Calculated properties

[PBE] CuSb2Au (Cmmm): cell volume per atom = 22.5 A^3/atom